Simulation summary

crystal  theory  forward activation barrier from the adsorbed reactant [eV]
*RuHF4 → *RuF4 + *H on RuAl(100) (Al-terminated)  RPBE//rev-vdW-DF2  0.67